Calculated properties

| Compound | Case | Method | Remark | Result |
|---|---|---|---|---|
| bare Ru(0001) | surface Ru atom (bonded to 9 Ru, and to N of the adsorbate; 0.1 Å above the adsorbate-free surface's top heavy atom; one of 2 alike) beside intact adsorbed Ta(NMe2)5, coverage 0.99 per nm² | r²SCAN on r²SCAN+rVV10 geometries | at best metastable, as a reacted form is lower | ground-state Bader charge of Ru 0.11 e; final-state partial charge on Ru from Bader analysis, including the charge of the core hole -0.17 e; full span of initial-state Ru 3d5/2 XPS shifts within the set of like atoms (highest − lowest) 0.08 eV |
| clean RuAl(110) | surface Ru atom (bonded to 6 Al and 4 Ru, and to Cl of the adsorbate; 0.1 Å above the adsorbate-free surface's top heavy atom; one of 2 alike) beside intact adsorbed BCl3, surface concentration Γ = 1.00 nm⁻² | r²SCAN on r²SCAN+rVV10 geometries | at best metastable, as a reacted form is lower | ground-state Bader charge of Ru -1.65 e; final-state partial charge on Ru from Bader analysis, including the charge of the core hole -1.48 e |